Calculated properties

Calculations on tetragonal inverse spinel magnesium orthostannate with r2SCAN+rVV10 yield a calculated density of 4.80 g cm⁻³, an energy relative to the most stable decomposition products of -1 meV atom⁻¹ and an atomisation energy per atom of 5.21 eV per atom. In the lab, Mg2SnO4 (Fd-3m) shows a density of 4.74 g/cm³.
Calculations on Co₁₆MoO₆(TeO₄)(TeO₆)₃(TeO₃)₃ in P1, triclinic with r2SCAN+U+rVV10 yield a calculated density of 5.63 g cm⁻³ and an energy relative to the most stable decomposition products of 55 meV atom⁻¹.
Calculations on Sr₃(BO₃)As in P6₃/mmc, hexagonal with r²SCAN yield a calculated density of 4.19 g cm⁻³, an energy relative to the most stable decomposition products of -52 meV atom⁻¹ and an atomisation energy per atom of 5.47 eV per atom.
Calculations on Mo₂AuN in R3̄m, rhombohedral with r²SCAN yield a calculated density of 12.55 g cm⁻³, an energy relative to the most stable decomposition products of 96 meV atom⁻¹, an atomisation energy per atom of 5.04 eV per atom and a DOS at the Fermi level of 0.57 per eV per atom.
Calculations on ScMoGe in P4/nmm with r²SCAN yield a calculated density of 6.69 g cm⁻³, an atomisation energy per atom of 5.07 eV per atom and a DOS at the Fermi level of 0.732 per eV per atom.
Calculations on La₄Be₂Al₂O₁₁ in C2, monoclinic with r²SCAN yield a calculated density of 6.21 g cm⁻³, an energy relative to the most stable decomposition products of 39 meV atom⁻¹ and an atomisation energy per atom of 6.71 eV per atom.
Calculations on LiTa₄Se₈ in P6₃/mmc, hexagonal with r2SCAN+rVV10 yield a calculated density of 8.21 g cm⁻³, an atomisation energy per atom of 5.39 eV per atom and a DOS at the Fermi level of 0.328 per eV per atom.
Calculations on Nb₅S₂ in I4/mmm, tetragonal with r2SCAN+D4 yield a calculated density of 7.28 g cm⁻³, an energy relative to the most stable decomposition products of 46 meV atom⁻¹ and a DOS at the Fermi level of 0.68 per eV per atom.
With r²SCAN, we obtain for Ga₂₇As₂₅N₂ in P1, triclinic a calculated density of 5.37 g cm⁻³, an energy relative to the most stable decomposition products of 58 meV atom⁻¹ and an atomisation energy per atom of 3.34 eV per atom.
With r²SCAN, we obtain for LaTi₃TaN₅ in Pmmn, orthorhombic a calculated density of 7.83 g cm⁻³, an energy relative to the most stable decomposition products of 88 meV atom⁻¹, an atomisation energy per atom of 6.67 eV per atom and a DOS at the Fermi level of 0.31 per eV per atom.
Calculations on Rb₄Ta₅W₁₀N₂₀ in Pmm2, orthorhombic with r2SCAN+rVV10 yield a calculated density of 12.03 g cm⁻³, an energy relative to the most stable decomposition products of 30 meV atom⁻¹, an atomisation energy per atom of 6.58 eV per atom and a DOS at the Fermi level of 0.11 per eV per atom.
Calculations on Y₈HfN₁₁ in P4mm, tetragonal with r²SCAN yield a calculated density of 5.85 g cm⁻³, an energy relative to the most stable decomposition products of 108 meV atom⁻¹, an atomisation energy per atom of 6.28 eV per atom and a DOS at the Fermi level of 0.11 per eV per atom.